{"compound": "AlN(0001) with a mixed 3:1 NH₂:NH₃ termination covering all outermost Al atoms", "system": "etch step *Al + *NH2 + HF(g) + HF(g) → *Al-F + HF(g) + NH3(g) (HF turning NH2 into NH3, with a second HF as the proton's relay), 1.00 nm² cell", "method": "r2SCAN+rVV10", "remark": "the polar slab has an unscreened field", "Al-F distance in the product between the atoms that were meant to bond [Å]": 3.51}
{"compound": "reaction RuF5* + Si* → RuF4* + SiF* on Ru/Si-terminated CsCl-type RuSi(110)", "method": "harmonic transition-state theory on r2SCAN+rVV10//rev-vdW-DF2", "remark": "the same calculation in rev-vdW-DF2 missed its lab check on barriers; the barrier may be too low, as DFT didn't follow the whole path", "log10 k_fwd (s⁻¹ per site, unit coverages) at 200 °C": 1.0, "log10 k_fwd (s⁻¹ per site, unit coverages) at 300 °C": 2.6, "log10 k_fwd (s⁻¹ per site, unit coverages) at 400 °C": 3.6, "log10 of the reverse rate coefficient in s⁻¹ per surface site at 300 °C, for unit coverages of the reacting species": -6.8}
{"compound": "an adlayer of CH3C on Si-terminated NbSi2(10-12)", "system": "1.53 nm² cell", "method": "optB88-vdW//rev-vdW-DF2", "remark": "not checked against measurements; the surface itself rearranges; lies above a mixture of thinner and denser layers in rev-vdW-DF2", "integral formation energy per adsorbate at 5.2 nm⁻², CH₄(g)/H₂(g) references [eV]": 1.74, "integral formation energy per adsorbate at 9.1 nm⁻², CH₄(g)/H₂(g) references [eV]": 2.12}
{"compound": "O-loss channel forming MoOS⁻ in DEA to gaseous MoO₂S", "method": "r2SCAN-D4//ωB97X-D3(BJ)", "remark": "not checked against measurements", "thermochemical threshold E_th(0 K) [eV]": 3.72}
{"compound": "a-Al₂O₃ with a surface OH coverage of 7.2 per nm²", "system": "tricarbonyl(cycloheptatriene)molybdenum adsorbed on a full inhibitor layer of (dimethylamino)trimethylsilane (bound by SiMe3(NMe2) + H* → SiC3H9* + C2H7N; 2.7 per nm²), less one molecule per cell,, 1.11 nm² cell", "method": "transition-state theory on HSE06-D3(BJ)//r2SCAN+rVV10", "remark": "not checked against measurements; one patch of a glass that a learned potential made; the slab has a lower form; with estimated vibrations", "Arrhenius activation energy of molecular desorption at 250 °C [eV]": 0.99, "log10 k_des (k_des in s⁻¹) for desorption of the intact molecule at 150 °C": 8.1, "log10 k_des (k_des in s⁻¹) for desorption of the intact molecule at 250 °C": 10.4, "log10 k_des (k_des in s⁻¹) for desorption of the intact molecule at 350 °C": 11.9}
{"compound": "In₂O₃ in the amorphous state", "system": "In atom (bonded to 5 O; 3.10 Å from the defect) at interstitial H (charge +1; as a hydroxyl; nearest metals In at 2.6 Å, In at 2.6 Å, In at 2.6 Å, In at 3.1 Å and In at 3.5 Å)", "method": "r2SCAN", "remark": "such values missed their lab check, which had only other elements; a learned potential made the glass", "¹¹⁵In quadrupolar coupling constant C_Q [MHz]": 219, "asymmetry parameter of the nuclear quadrupole interaction": 0.69}
{"compound": "electron-impact dissociative attachment of GeF₄(NH₃) gas forming GeF₃(NH₃) and F⁻", "method": "r2SCAN-D4//ωB97X-D3(BJ)", "remark": "not checked against measurements", "thermochemical threshold E_th(0 K) [eV]": 1.97}
{"compound": "Mg-doped InAs (F-43m, 5.6×10²⁰ cm⁻³, 3.12% of In sites substituted)", "system": "periodic array of neutral dopants, at the undoped r2SCAN+rVV10 lattice, no spin-orbit coupling", "method": "r2SCAN", "remark": "the same calculation in HSE06 missed its lab check", "ΔE_BM (pristine host, rigid-band model, equal hole density) [eV]": 0.396, "plasma effective mass of holes (undoped host, rigid bands, same carrier density) [m_e]": 0.473, "unscreened plasma energy E_p for an equal density of holes in the frozen band structure of the undoped crystal [eV]": 1.27}
{"compound": "t-phase HfO₂ (P42/nmc) with 3.12% Sr (cation-site basis) and 1.56% compensating O vacancies (O-site basis)", "system": "clamped to the polar phase's (111) plane at +2% biaxial strain, in its own lowest orientation, one quasi-random Hf31SrO63 cell", "method": "r2SCAN+rVV10", "remark": "the tetragonal cell is distorted, and is tetragonal only on average", "mean net Bader charge of Sr [e]": 1.60, "mean net Bader charge of Hf [e]": 2.73, "mean net Bader charge of O [e]": -1.37}
{"compound": "gas-phase dissociative ionization e⁻ + GaMe2(OPh) → GaMe2⁺ + OPh + 2 e⁻", "method": "PBE0-D3(BJ)//ωB97X-D3(BJ)", "remark": "not checked against measurements", "thermochemical threshold E_th(0 K) [eV]": 9.24}
{"compound": "aqueous oxidation of the Si-Si bond of Si(OH)3-SiH3 (a cluster model of silicon) by H2O2 with F⁻", "system": "3 further explicit waters, etchant at 1 mol/L, its parts already together, multistep oxidation", "method": "PBE0-D3(BJ)/SMD//B3LYP-D4", "remark": "this method missed its lab check", "complexation free energy at 25 °C (reactant complex minus separated reactants) [kJ mol⁻¹]": -1.8, "G(TS1) − ΣG(isolated reactants) at 25 °C (Si–O bond formation and 2 H transfers) [kJ mol⁻¹]": 57.1, "ΔG(separated reactants → intermediate adduct) at 25 °C [kJ mol⁻¹]": 49.7, "TS2 free energy relative to the sum of the isolated reactants (Si-O forms as Si-Si and O-O break with H transfer, T = 25 °C) [kJ mol⁻¹]": 68.2, "product-complex free energy at 25 °C, referenced to the free reactants [kJ mol⁻¹]": -523.9}
{"compound": "α-cristobalite SiO2(101) with 4.9 single silanols per nm²", "system": "reaction O-HfCl3* + H2 → O-HfHCl2* + HCl (co-reactant's ligand exchange; following O-H* + HfCl4 → O-HfCl3* + HCl; the grafted Hf is bonded to one O and one OH of the surface), 1.63 nm² cell", "method": "r2SCAN+rVV10", "d(H–Cl) at the TS (bond formed) [Å]": 1.46, "d(Hf–H) at the TS (bond formed) [Å]": 1.90, "transition-state interatomic distance of the H–H bond broken in the reaction [Å]": 1.09, "TS bond length of the Hf–Cl bond that is cleaved [Å]": 3.50, "lower bound on the size of the imaginary frequency along the reaction coordinate at the TS [cm-1]": 97}